Simulation summary

cubic boron arsenide, As_B-H_i, q = -1, C3v | RPBE at r²SCAN's lattice | d(H–As) at the defect (64-atom host supercell, 1 k-point): 1.621 Å
zinc-blende gallium arsenide, Mg_Ga-H_i, Cs geometry, charge q = 0 | DFT-r2SCAN (remark: the cell may be too small) | d(H–As) at the defect (64-atom host supercell, 1 k-point): 1.526 Å | d(Mg–H) at the defect (64-atom host supercell, 1 k-point): 1.910 Å | total spin magnetic moment: 0 Bohr magnetons